Calculated properties

With rev-vdW-DF2, we obtain for the sublimation 1/2 Al2(C7H8NO)2(Me)4(s) → AlC9H14NO(g) (C7H8NO has SMILES CC([O-])c1ccccn1) (molecular solid in P2/c, primitive cell of 2 formula units, assumed to pack like the corresponding gallium compound) (remark: this method missed its lab check on differences between like compounds; this functional's sublimation energies depend on the pseudopotentials) a magnitude of the static lattice energy (vibrations neglected) of 146.5 kJ/mol and a ΔH_sub(298 K) estimated as ΔE_static − 2RT of 141.5 kJ/mol. With r2SCAN-D4//rev-vdW-DF2, we obtain for the sublimation 1/2 Ga2(C6H14NO)2(tBu)4(s) → GaC14H32NO(g) (C6H14NO has SMILES CC(C)(C)NCC[O-]) (crystal of discrete molecules packed in P21/c, 2 f.u. in the primitive cell) (remark: the same calculation in rev-vdW-DF2 missed its lab check on differences between like compounds) a magnitude of the static lattice energy (vibrations neglected) of 97.3 kJ/mol and a ΔH_sub(298 K) estimated as ΔE_static − 2RT of 92.4 kJ/mol. Calculations on the sublimation 1/2 Ga2(NEt2)2(tBu)2H2(s) → GaC8H20N(g) (crystal of discrete molecules packed in P21/c, 2 f.u. in the primitive cell) with r2SCAN-D4//rev-vdW-DF2 (remark: the same calculation in rev-vdW-DF2 missed its lab check on differences between like compounds) yield a magnitude of the static lattice energy (vibrations neglected) of 151.8 kJ/mol and a ΔH_sub(298 K) estimated as ΔE_static − 2RT of 146.9 kJ/mol. Calculations on the sublimation Ga2(C7H10F6NO2)2(Me)4(s) → Ga2(C7H10F6NO2)2(Me)4(g) (C7H10F6NO2 has SMILES COCCNCC([O-])(C(F)(F)F)C(F)(F)F) (molecular solid in P21/c, primitive cell of 2 formula units, assumed to pack like the corresponding indium compound) with r2SCAN-D4//rev-vdW-DF2 (remark: the same calculation in rev-vdW-DF2 missed its lab check on differences between like compounds; the molecule's bonds changed as the crystal relaxed, so its structure may be wrong; the molecule's bonding changes as it leaves the crystal) yield a magnitude of the static lattice energy (vibrations neglected) of 156.1 kJ/mol, a ΔH_sub(298 K) estimated as ΔE_static − 2RT of 151.2 kJ/mol and a D4 dispersion contribution to the static sublimation energy of 87.5 kJ/mol. With PBE0-D4//rev-vdW-DF2, we obtain for solid Ti(C12H26N2O2)(OiPr)2 (C12H26N2O2 has SMILES CN(CCN(C)CC(C)(C)[O-])CC(C)(C)[O-]) (crystal of discrete molecules packed in P-1, 2 f.u. in the primitive cell) (remark: the same calculation in rev-vdW-DF2 missed its lab check on differences between like compounds) a magnitude of the static lattice energy (vibrations neglected) of 102.0 kJ/mol, a ΔH_sub(298 K) estimated as ΔE_static − 2RT of 97.0 kJ/mol and a D4 dispersion contribution to the static sublimation energy of 115.2 kJ/mol. With r2SCAN+rVV10//rev-vdW-DF2, we obtain for solid Mo(C11H19N2)2(NtBu)2 (C11H19N2 has SMILES CC(C)(C)c1cc(C(C)(C)C)[n-]n1) (crystal of discrete molecules packed in P21/c, 4 f.u. in the primitive cell) (remark: the same calculation in rev-vdW-DF2 missed its lab check on differences between like compounds) a magnitude of the static lattice energy (vibrations neglected) of 154.0 kJ/mol and a ΔH_sub(298 K) estimated as ΔE_static − 2RT of 149.1 kJ/mol. Calculations on solid Co(C8H12)(C7H7O) (C8H12 has SMILES CC1=C(C)C(C)=C1C, C7H7O has SMILES CC([O-])=C1C=CC=C1) (molecular crystal, space group P-1, 2 formula units per primitive cell) with rev-vdW-DF2 (remark: this method missed its lab check on differences between like compounds; this functional's sublimation energies depend on the pseudopotentials) yield a magnitude of the static lattice energy (vibrations neglected) of 110.6 kJ/mol, a ΔH_sub(298 K) estimated as ΔE_static − 2RT of 105.6 kJ/mol, a static sublimation energy without molecular relaxation of 115.2 kJ/mol and a ΔE_relax (isolated molecule, crystal geometry → optimized geometry) of -4.6 kJ/mol. Calculations on solid Ta(C5Me5)(C7H7) (C7H7 has SMILES C1=CC=C[CH-]C=C1) (molecular crystal, space group Pnma, 4 formula units per primitive cell, an ordered model of a disordered crystal) with rev-vdW-DF2 (remark: this method missed its lab check on differences between like compounds; this functional's sublimation energies depend on the pseudopotentials) yield a magnitude of the static lattice energy (vibrations neglected) of 114.2 kJ/mol, a ΔH_sub(298 K) estimated as ΔE_static − 2RT of 109.2 kJ/mol, a static sublimation energy without molecular relaxation of 118.1 kJ/mol and a ΔE_relax (isolated molecule, crystal geometry → optimized geometry) of -4.0 kJ/mol. With r2SCAN-D4//rev-vdW-DF2, we obtain for solid Al(C14H26N3)(Et)2 (C14H26N3 has SMILES CC(C)(C)NCc1ccc(CNC(C)(C)C)[n-]1) (crystal of discrete molecules packed in P21/c, 4 f.u. in the primitive cell) (remark: the same calculation in rev-vdW-DF2 missed its lab check on differences between like compounds; the molecule's bonding changes as it leaves the crystal) a magnitude of the static lattice energy (vibrations neglected) of 136.7 kJ/mol, a ΔH_sub(298 K) estimated as ΔE_static − 2RT of 131.7 kJ/mol and a D4 dispersion contribution to the static sublimation energy of 82.2 kJ/mol. Calculations on the sublimation 1/2 Zn2(C7H14NS2)4(s) → ZnC14H28N2S4(g) (C7H14NS2 has SMILES CCCCCCNC(=S)[S-]) (molecular solid, P-1, 1 f.u. per primitive cell) with rev-vdW-DF2 (remark: this method missed its lab check on differences between like compounds; this functional's sublimation energies depend on the pseudopotentials) yield a magnitude of the static lattice energy (vibrations neglected) of 223.1 kJ/mol and a ΔH_sub(298 K) estimated as ΔE_static − 2RT of 218.1 kJ/mol. With PBE0-D4//rev-vdW-DF2, we obtain for the sublimation 1/2 In2(dmap)2(Me)4(s) → InC7H18NO(g) (molecular solid, space group P21/c, 4 f.u. per primitive cell, ordered approximation to the disordered crystal) (remark: the same calculation in rev-vdW-DF2 missed its lab check on differences between like compounds) a magnitude of the static lattice energy (vibrations neglected) of 128.0 kJ/mol and a ΔH_sub(298 K) estimated as ΔE_static − 2RT of 123.1 kJ/mol. With rev-vdW-DF2, we obtain for the sublimation Zn2(C7H12NS2)4(s) → Zn2(C7H12NS2)4(g) (C7H12NS2 has SMILES CC1CCN(C(=S)[S-])CC1) (molecular solid, P-1, 1 f.u. per primitive cell) (remark: this method missed its lab check on differences between like compounds; this functional's sublimation energies depend on the pseudopotentials) a magnitude of the static lattice energy (vibrations neglected) of 279.7 kJ/mol, a ΔH_sub(298 K) estimated as ΔE_static − 2RT of 274.7 kJ/mol, a static sublimation energy without molecular relaxation of 290.6 kJ/mol and a ΔE_relax (isolated molecule, crystal geometry → optimized geometry) of -10.9 kJ/mol. With rev-vdW-DF2, we obtain for the sublimation 1/2 Ga2(C7H17N2O)2(Me)4(s) → GaC9H23N2O(g) (C7H17N2O has SMILES CN(C)CC([O-])CN(C)C) (molecular crystal, space group P-1, 1 formula unit per primitive cell, hypothetical packing copied from the In analogue, an ordered model of a disordered crystal) (remark: this method missed its lab check on differences between like compounds; this functional's sublimation energies depend on the pseudopotentials) a magnitude of the static lattice energy (vibrations neglected) of 114.6 kJ/mol and a ΔH_sub(298 K) estimated as ΔE_static − 2RT of 109.6 kJ/mol. Calculations on the sublimation 1/2 Ga2(C6H12NO)2(Me)4(s) → GaC8H18NO(g) (C6H12NO has SMILES CC([O-])=NC(C)(C)C) (molecular crystal, space group P-1, hypothetical packing copied from the Al analogue) with rev-vdW-DF2 (remark: this method missed its lab check on differences between like compounds; a free molecule has an imaginary mode; this functional's sublimation energies depend on the pseudopotentials) yield a magnitude of the static lattice energy (vibrations neglected) of 81.4 kJ/mol and an enthalpy change on sublimation at 298 K of 76.2 kJ/mol. With PBE0-D4//rev-vdW-DF2, we obtain for solid Mo(C6H9)(C5H5)(CO)2 (C6H9 has SMILES C1=CCCC[CH-]1) (molecular solid in P21/c, primitive cell of 4 formula units, assumed to pack like the corresponding chromium compound) (remark: the same calculation in rev-vdW-DF2 missed its lab check on differences between like compounds) a magnitude of the static lattice energy (vibrations neglected) of 96.7 kJ/mol, a ΔH_sub(298 K) estimated as ΔE_static − 2RT of 91.8 kJ/mol and a D4 dispersion contribution to the static sublimation energy of 98.9 kJ/mol. Calculations on solid C14H36N8Si (SMILES CN(C)C(=N[Si](N=C(N(C)C)N(C)C)(N(C)C)N(C)C)N(C)C) (molecular solid in P21/c, primitive cell of 4 formula units, assumed to pack like the corresponding germanium compound) with rev-vdW-DF2 (remark: this method missed its lab check on differences between like compounds; this functional's sublimation energies depend on the pseudopotentials) yield a magnitude of the static lattice energy (vibrations neglected) of 134.3 kJ/mol, a ΔH_sub(298 K) estimated as ΔE_static − 2RT of 129.3 kJ/mol, a static sublimation energy without molecular relaxation of 144.0 kJ/mol and a ΔE_relax (isolated molecule, crystal geometry → optimized geometry) of -9.7 kJ/mol.